Computed values

According to r²SCAN, Pd on Ga's site in zinc-blende GaAs [F-43m] (charge -1) (remark: rough, as its electronic state depends on the k-points; rough, as an atom is too loosely held to be harmonic; sensitive to a small gap between the defect's levels) has a stretching force constant between palladium and each of its 3 nearest arsenic atoms of 6.0 eV/Å² and a Pd–As stretching force constant for the 4th nearest As atom of 5.2 eV/Å².